Simulation summary

| Compound | System | Theory | Shortest W_ads–As_surf bond distance [angstrom] | Largest W-F bond length change, adsorbed minus free molecule [angstrom] |
|---|---|---|---|---|
| WF6/InAs(110) adsorption system with a bare substrate | molecular adsorption, coverage 0.64 nm⁻² | r2SCAN+rVV10 | 2.82 | 0.094 |